DFT results

With PBEsol on HSE06 geometries, we obtain for Zr_{Ga} in zinc-blende GaAs (F-43m) (charge 0, spin 1/2, about D2 symmetry, nucleus: As with 4 Ga at 2.44 to 2.46 Å, 6.2 Å from the atom with the most spin, mean of 4 alike) (remark: the isotropic part lacks core polarization; in a test radical the isotropic part was over 25% off the all-electron value) an isotropic ⁷⁵As hyperfine coupling a of 9.54 MHz and an axial ⁷⁵As hyperfine coupling b (A∥ = a + 2b) of 0.72 MHz.